formula & space group & case & functional & remark & result \\
\hline
ordered Cd$_{0.6}$Hg$_{0.4}$Se$_{0.2}$Te$_{0.8}$ (11$\bar{2}$0) & R3m & 9.1 Å film & HSE06 & - & electron affinity 3.92 eV \\
CrCo5Al4 & P4/mmm & - & PET-OMat-S (machine-learned potential) & - & bulk modulus 182 GPa \\
Cu$_{3}$Ni$_{4}$Pd & P2/c & Zn at the Cu position (ZnCu) (site 1 of 2), 1 in 12 & r2SCAN & - & density of states within about 0.4 eV of the Fermi level 0.863 states/eV per atom; spin polarisation near the Fermi level -61.37 %; net spin moment of the cell 10.61 μB; largest spin moment on one atom 0.730 μB \\
Pd2Ni2GeSi & P4mm & - & optB86b-vdW & - & density of states within about 0.4 eV of the Fermi level 0.208 states/eV per atom \\
Mo$_{4}$TaTi (100) & Cmmm & 4.4 Å film & HSE06 & doubtful: it includes the strain energy of another functional's geometry & surface energy 3.05 J/m² \\
Mo$_{2}$Nb$_{3}$W (010) & Cm & 8.0 Å film & HSE06 & - & computed band gap 0.00 eV \\
CoFeHfSi$_{2}$ & I$\bar{4}$m2 & - & PBEsol & - & bulk modulus 205 GPa \\
Pd$_{5}$Sn & Cmmm & - & HISS & - & density of states within about 0.2 eV of the Fermi level 0.266 states/eV per atom \\
AgSnZnZr & Pmmm & - & r2SCAN & - & lattice constant a 4.113 Å; lattice constant b 4.225 Å; lattice constant c 4.390 Å \\
Cu$_{5}$P$_{2}$ & Ibam & - & r2SCAN+D3(BJ)-ATM & - & density of states within about 0.4 eV of the Fermi level 0.266 states/eV per atom \\
NiSe & P-3m1 & sheet, 1 layer & rVV10 & - & cleavage energy 0.46 J/m² \\
Zn3Se2Te & P3m1 & neutral Te-on-Se antisite (site 1 of 2), 24-atom cell, from the pure elements & HSE06 & doubtful: it includes the strain energy of another functional's geometry & formation energy 0.62 eV \\